Simulation summary

According to BLYP, HfCoGe in Pnma (remark: doubtful: the average over energy may be far from the value at the Fermi level itself, and can even change the other way) has a N(E) within ~0.4 eV of E_F of 0.697 states/eV per atom.

At the PBEsol level, TiPdGe in Pnma (+1% uniaxial strain along [001], other dimensions held) (remark: doubtful: the average over energy may be far from the value at the Fermi level itself, and can even change the other way) shows a N(E) within ~0.4 eV of E_F of 0.484 states/eV per atom.

According to GAM, ordered Ba0.5Ca0.5Cu2O3 in Pmm2 has a N(E) within ~0.4 eV of E_F of 0.315 states/eV per atom.

According to v2-sregTM, Ti4RuFe3 in I4/mmm (at 4 GPa) (remark: doubtful: the average over energy may be far from the value at the Fermi level itself, and can even change the other way) has a N(E) within ~0.4 eV of E_F of 0.341 states/eV per atom.

At the HSE06 level, HfMo6P4 in P-6m2 (at 3 GPa) shows a N(E) within ~0.4 eV of E_F of 0.467 states/eV per atom.

At the SCAN level, Ta3WAl12 in Immm (+3% biaxial strain in the (001) plane) shows a N(E) within ~0.4 eV of E_F of 0.282 states/eV per atom.

At the r2SCAN level, V7Pd9 in I4/mmm (on the lattice of Mn7Pd9) shows a N(E) within ~0.4 eV of E_F of 1.259 states/eV per atom.

At the HSE06 level, CoCu6Al7 in P2/m (+0.75% biaxial strain in the (001) plane) (remark: doubtful: the k-mesh, or the interpolation on it, may be too coarse) shows a N(E) within ~0.4 eV of E_F of 0.186 states/eV per atom.